r2SCAN+U predicts that Rb2PuF7 in C2/c, monoclinic has an electrons per atom (filled shells, F 2p) of 5.5 and a band centre from the valence band top (filled shells, F 2p) of -1.64 eV.
r²SCAN predicts that YScAl2 in Fm-3m, cubic has an electrons per atom (filled shells, Y 4d) of 2.5, a band centre from the Fermi level (filled shells, Y 4d) of -2.36 eV, an electrons per atom (filled shells, Sc 3d) of 1.8, a band centre from the Fermi level (filled shells, Sc 3d) of -1.70 eV, an electrons per atom (filled shells, Al 3p) of 2.2 and a band centre from the Fermi level (filled shells, Al 3p) of -2.49 eV.
r2SCAN+rVV10 predicts that Ti2TaTe6 in C2/m, monoclinic has an electrons per atom (filled shells, Te 5p) of 4.3 and a band centre from the Fermi level (filled shells, Te 5p) of -3.07 eV.
r2SCAN+rVV10 predicts that Y3In3HfTe8 in R-3m, rhombohedral has an electrons per atom (filled shells, Y 4d) of 1.9, an electrons per atom (filled shells, In 5s) of 1.8, a band centre from the Fermi level (filled shells, In 5s) of -4.11 eV, an electrons per atom (filled shells, In 5p) of 1.1, an electrons per atom (filled shells, Hf 5d) of 2.7 and an electrons per atom (filled shells, Te 5s) of 1.7.
r2SCAN+rVV10 predicts that KLiPbSe2 in C2/m, monoclinic has an electrons per atom (filled shells, K 3p) of 6.0, a band centre from the valence band top (filled shells, K 3p) of -13.57 eV, an electrons per atom (filled shells, Pb 6s) of 1.9, a band centre from the valence band top (filled shells, Pb 6s) of -7.10 eV, an electrons per atom (filled shells, Pb 6p) of 1.7 and an electrons per atom (filled shells, Se 4p) of 5.0.
r²SCAN gives LaAc3N4 in Cmmm, orthorhombic an electrons per atom (filled shells, La 5d) of 1.4, a band centre from the Fermi level (filled shells, La 5d) of -1.83 eV, an electrons per atom (filled shells, La 4f) of 0.2, a band centre from the Fermi level (filled shells, La 4f) of -1.40 eV, an electrons per atom (filled shells, Ac 6d) of 1.4 and a band centre from the Fermi level (filled shells, Ac 6d) of -1.88 eV.
r2SCAN+rVV10 gives Cs8AmO6 in R-3, rhombohedral an electrons per atom (filled shells, Cs 5p) of 5.9, a band centre from the valence band top (filled shells, Cs 5p) of -9.79 eV, an electrons per atom (filled shells, Am 6d) of 1.5, a band centre from the valence band top (filled shells, Am 6d) of -2.82 eV, an electrons per atom (filled shells, Am 5f) of 5.9 and a band centre from the valence band top (filled shells, Am 5f) of -1.33 eV.
r2SCAN+rVV10 predicts that Rb6MgCl8 in Fm-3m has an electrons per atom (filled shells, Rb 4p) of 6.0, a band centre from the valence band top (filled shells, Rb 4p) of -8.38 eV, an electrons per atom (filled shells, Cl 3p) of 5.8 and a band centre from the valence band top (filled shells, Cl 3p) of -0.65 eV.
r²SCAN gives Y2ScS3 in P-3m1, trigonal an electrons per atom (filled shells, Y 4d) of 2.2, an electrons per atom (filled shells, Sc 3d) of 2.0, a band centre from the Fermi level (filled shells, Sc 3d) of -3.40 eV, an electrons per atom (filled shells, S 3p) of 4.7 and a band centre from the Fermi level (filled shells, S 3p) of -5.61 eV.
r²SCAN predicts that Ir3AuZn4 in I4/mmm, tetragonal has an electrons per atom (filled shells, Ir 5d) of 8.5, a band centre from the Fermi level (filled shells, Ir 5d) of -2.33 eV, an electrons per atom (filled shells, Au 5d) of 9.7, a band centre from the Fermi level (filled shells, Au 5d) of -5.25 eV, an electrons per atom (filled shells, Zn 3d) of 10 and a band centre from the Fermi level (filled shells, Zn 3d) of -7.11 eV.
r²SCAN predicts that Y3CoGa3Ge2 in P-62m, hexagonal has an electrons per atom (filled shells, Y 4d) of 2.2, a band centre from the Fermi level (filled shells, Y 4d) of -2.80 eV, an electrons per atom (filled shells, Co 3d) of 7.9, a band centre from the Fermi level (filled shells, Co 3d) of -1.86 eV, an electrons per atom (filled shells, Ga 4s) of 1.1 and a band centre from the Fermi level (filled shells, Ga 4s) of -7.00 eV.
r2SCAN+rVV10 predicts that PdRh2Te6 in C2/m, monoclinic has an electrons per atom (filled shells, Te 5p) of 4.1 and a band centre from the Fermi level (filled shells, Te 5p) of -3.79 eV.
r²SCAN predicts that K2PbTe3O12 in R-3m, rhombohedral has an electrons per atom (filled shells, Te 5s) of 0.7, a band centre from the valence band top (filled shells, Te 5s) of -9.75 eV, an electrons per atom (filled shells, Te 5p) of 1.2, a band centre from the valence band top (filled shells, Te 5p) of -5.64 eV, an electrons per atom (filled shells, O 2p) of 5.0 and a band centre from the valence band top (filled shells, O 2p) of -2.26 eV.
r²SCAN predicts that ordered In0.125Ga0.875As in F-43m, cubic has an electrons per atom (filled shells, As 4s) of 1.4, a band centre from the valence band top (filled shells, As 4s) of -10.97 eV, an electrons per atom (filled shells, As 4p) of 3.6 and a band centre from the valence band top (filled shells, As 4p) of -3.00 eV.
r²SCAN predicts that FeCo5Ga4 in P4/mmm, tetragonal has an electrons per atom (filled shells, Fe 3d) of 6.6, a band centre from the Fermi level (filled shells, Fe 3d) of -3.47 eV, an electrons per atom (filled shells, Co 3d) of 8.0, a band centre from the Fermi level (filled shells, Co 3d) of -2.04 eV, an electrons per atom (filled shells, Ga 4s) of 1.1 and a band centre from the Fermi level (filled shells, Ga 4s) of -7.80 eV.
r²SCAN predicts that LuPd2Si in Pnma, orthorhombic has an electrons per atom (filled shells, Lu 5d) of 2.0, a band centre from the Fermi level (filled shells, Lu 5d) of -3.09 eV, an electrons per atom (filled shells, Lu 4f) of 14, a band centre from the Fermi level (filled shells, Lu 4f) of -5.14 eV, an electrons per atom (filled shells, Pd 4d) of 9.2 and a band centre from the Fermi level (filled shells, Pd 4d) of -3.83 eV.